Simulation summary

[r²SCAN+rVV10, from the optical spectrum] Nb2InC MAX phase in P63/mmc: conduction-electron plasma energy = 4.26 eV